formula, case, functional, remark, result
Si0.5Ge0.5(100)-(2×1) with its dimer atoms each bearing one H, "etch step (*Ge)2(*SiH)GeH + Cl2(g) → (*Ge)2GeHCl + *SiHCl (Cl2 breaking the Ge-Si dimer bond), 1.22 nm² cell", transition-state theory on RPBE//r²SCAN+rVV10, r2SCAN+rVV10 missed its lab check on barriers; a lower path may exist; one random arrangement of the alloy, "log10 r (r in s⁻¹ per free site) from the gas phase at 1 Torr, 25 °C -5.1; log10 r (r in s⁻¹ per free site) from the gas phase at 1 Torr, 250 °C -1.6; log10 r (r in s⁻¹ per free site) from the gas phase at 1 Torr, 600 °C 0.4"
H-terminated Ge(001)-(2×1), "reaction SiCl2(g) + H* → SiHCl2* (insertion in a surface bond) at a surface Ge atom, 2.56 nm² cell", transition-state theory on r²SCAN+rVV10, not checked against measurements, "log10 r (r in s⁻¹ per free site), from the gas phase at 1 Torr and 300 °C 1.9; log10 r (r in s⁻¹ per free site), from the gas phase at 1 Torr and 400 °C 1.9; log10 r (r in s⁻¹ per free site), from the gas phase at 1 Torr and 500 °C 1.9; log10[k(300 °C)/s⁻¹], starting from the adsorbed state 7.4; log10[k(400 °C)/s⁻¹], starting from the adsorbed state 8.2; log10[k(500 °C)/s⁻¹], starting from the adsorbed state 8.8"
"Si(100)-(2×1), with one H on each dimer atom", "etch step (*Si)2(*SiH)SiCl + HF(g) → (*Si)2SiClF + *SiH2 (HF breaking the Si-Si dimer bond), 1.18 nm² cell", transition-state theory on RPBE//r²SCAN+rVV10, r2SCAN+rVV10 missed its lab check on barriers, log₁₀ of the barrier-crossing rate (s⁻¹ per free site) from the gas phase at 25 °C and 1 Torr -24.9; log₁₀ of the barrier-crossing rate (s⁻¹ per free site) from the gas phase at 250 °C and 1 Torr -12.8; log₁₀ of the barrier-crossing rate (s⁻¹ per free site) from the gas phase at 600 °C and 1 Torr -6.3
"H-covered (0001) surface of the 4H polytype of SiC, with bilayer steps", "reaction SiHCl(g) + H* → SiH2Cl* (insertion in a surface bond) at a surface C atom at a step's edge, 2.62 nm² cell", transition-state theory on ωB97M-V//r²SCAN+rVV10 with a CCSD(T) cluster correction, not checked against measurements, "log10 r (r in s⁻¹ per free site), from the gas phase at 1 Torr and 1100 °C -2.0; log10 r (r in s⁻¹ per free site), from the gas phase at 1 Torr and 1350 °C -1.3; log10 r (r in s⁻¹ per free site), from the gas phase at 1 Torr and 1600 °C -0.7; log10[k(1100 °C)/s⁻¹], starting from the adsorbed state 7.0; log10[k(1350 °C)/s⁻¹], starting from the adsorbed state 7.9; log10[k(1600 °C)/s⁻¹], starting from the adsorbed state 8.6"
α-cristobalite SiO2(101) with 4.9 single silanols per nm², "etch step (*O)3SiBr + HF(g) → (*O)3SiF + HBr(g) (HF replacing Br), 1.63 nm² cell", transition-state theory on HSE06-D3(BJ)//r²SCAN+rVV10 with a ωB97M-V cluster correction, r2SCAN+rVV10 missed its lab check on barriers, log₁₀ of the barrier-crossing rate (s⁻¹ per free site) from the gas phase at 25 °C and 1 Torr -17.1; log₁₀ of the barrier-crossing rate (s⁻¹ per free site) from the gas phase at 250 °C and 1 Torr -8.7; log₁₀ of the barrier-crossing rate (s⁻¹ per free site) from the gas phase at 600 °C and 1 Torr -4.2; log base 10 of the per-second reaction rate constant of the adsorbed species at 25 °C -15.0; log base 10 of the per-second reaction rate constant of the adsorbed species at 250 °C -3.2; log base 10 of the per-second reaction rate constant of the adsorbed species at 600 °C 3.0